Calculated properties

| Formula | Space group | Case | Functional | Remark | Result | experiment |
|---|---|---|---|---|---|---|
| As6 Ca3 Fe5 Ga1 | P1, No. 1 | - | r²SCAN | - | mass density 5.31 g/cm³; E_compound − E_competing phases 85 meV/atom; crystal binding energy relative to isolated atoms 3.86 eV/atom | - |
| Co1 Ru1 | Pmma, No. 51 | - | r²SCAN | - | mass density 10.95 g/cm³; E_compound − E_competing phases 183 meV/atom; crystal binding energy relative to isolated atoms 5.33 eV/atom; DOS at the Fermi level 0.98 per eV per atom | - |
| Al6 Ba3 Ge2 O16 | C2, No. 5 | - | r²SCAN | - | mass density 3.88 g/cm³; E_compound − E_competing phases 45 meV/atom; crystal binding energy relative to isolated atoms 5.96 eV/atom | - |
| (001)-oriented Ba2 O2 S2 Sn1 surface | I4/mmm, No. 139 | - | r2SCAN+rVV10 | - | surface energy 0.35 J m⁻² | - |
| B1 Nd1 O6 W1 | P2₁, No. 4 | - | r2SCANh | 4f levels left out | computed minimum direct energy gap 5.25 eV; computed band gap with SOC 4.89 eV | - |
| TiAl4C4 | P-3m1 | - | r²SCAN | - | mass density 3.38 g/cm³; E_compound − E_competing phases 51 meV/atom; crystal binding energy relative to isolated atoms 5.84 eV/atom; DOS at the Fermi level 0.14 per eV per atom | - |
| In3 Se4 | R3̄m, No. 166 | - | r2SCAN+rVV10 | - | atomic volume 25.2 Å³/atom | - |
| As1 Ca1 Li1 Mg1 Te1 | P3m1, No. 156 | - | r²SCAN | - | bulk modulus B0 45 GPa | - |
| As3 Hg2 P1 | Cm, No. 8 | - | r²SCAN | - | ΔHf 0.02 eV/atom | - |
| La2 N4 Nb1 O2 Ta1 | Pmn2₁, No. 31 | - | HSE | - | net spin moment 0.00 μB/atom | - |
| Li2LaSe2 | P-3m1 | - | r2SCAN+rVV10 | - | ΔHf -1.75 eV/atom | - |
| TiO2-II | Pbcn | - | r²SCAN | - | G 94 GPa; Young's modulus 248 GPa | TiO2 (rutile, P42/mnm): shear modulus = 115 GPa (isotropic average), Young's modulus = 283 GPa (ceramic) |
| Be4 Mg1 S5 | I4̄, No. 82 | - | r2SCAN+rVV10 | - | atomic volume 15.8 Å³/atom | - |
| Ca2LaSbO6 | P21 | temperature: 300 | Boltzmann equation in PET-MAD, on a structure that the potential relaxed and DFT didn't | - | relative weight of the Wigner coherence term in κ_lat at 300 K (BTE with an ML interatomic potential) 20.79 %; four-phonon scattering rate normalized to the total rate for heat-carrying phonons at 300 K (BTE with MLP force constants) 12.5 %; phonon mean free path at 50% cumulative lattice thermal conductivity at 300 K (BTE, machine-learning potential) 22.8 nm; lattice thermal conductivity along the a axis at 300 K from the Boltzmann transport equation with a machine learning interatomic potential 2.32 W/(m K); b-axis lattice thermal conductivity at 300 K (machine-learned interatomic potential, phonon BTE) 2.21 W/(m K); κL along c at 300 K (MLIP-BTE) 2.20 W/(m K) | - |
| Tb2Rh5P2 | P4/mmm | - | r²SCAN | - | bulk modulus B0 160 GPa | - |
| Mg3Sb2 | Ia-3 | (111) surface | r²SCAN | - | ionization potential (IP) 4.56 eV | Mg3Sb2 (P-3m1): ionisation energy = 3.8 eV (photoemission threshold) |
| CuReO4 | I-4 | (301) surface | r2SCAN+U | - | surface energy 0.16 J m⁻² | - |
| (111)-oriented K1 N11 Si6 Th2 surface | P4bm, No. 100 | - | r²SCAN | - | surface energy 1.65 J m⁻² | - |
| As1 Mo2 Te4 | R3̄m, No. 166 | - | r2SCAN+rVV10 | - | G 27 GPa; Young's modulus 66 GPa | - |
| Ba1 Ge1 N2 | Cmce, No. 64 | - | HSE | - | computed band-gap energy 3.41 eV | - |
| Al2 Mg1 Sc1 | P4/mmm, No. 123 | - | r2SCAN+rVV10 | - | G 67 GPa; Young's modulus 155 GPa | - |
| Al3 Sc1 Se6 | P3̄1c, No. 163 | - | r²SCAN | - | direction-averaged CLTE at 300 K (full QHA with r2SCAN) 12.3 ×10⁻⁶ K⁻¹; degree of cancellation of the positive thermal expansivity contribution by negative-γ phonon modes at T = 300 K (r2SCAN meta-GGA) 1 % | - |
| Ge1 H2 K2 | P1̄, No. 2 | - | r²SCAN | - | computed band-gap energy 0.00 eV | - |
| Ni1 S1 Te1 | Pnma, No. 62 | - | r²SCAN | - | atomic volume 18.4 Å³/atom | - |